Computed values

According to HSE, a N-on-O substitution next to a Ti-on-Hf substitution in monoclinic hafnium(IV) oxide (space group P2₁/c, #14) (charge +2, spin 1/2, on the O site with 3 Hf at a mean 2.08 Å, about C1 symmetry, nucleus: O with 1 N at 1.37 Å, 2 Hf at 2.23 to 2.26 Å and 1 Ti at 2.26 Å, 1.37 Å from the atom with the most spin) has a ¹⁷O isotropic hyperfine coupling constant of -11.7 MHz, an anisotropic part b of the ¹⁷O hyperfine interaction (A∥ = a_iso + 2b) of -20.1 MHz, an e²qQ/h for ¹⁷O of -11.4 MHz, an EFG asymmetry parameter η of 0.42, a local spin population from Voronoi analysis of 0.114 electrons and an atomic s spin population ρ_s (PAW sphere) of 0.002 electrons.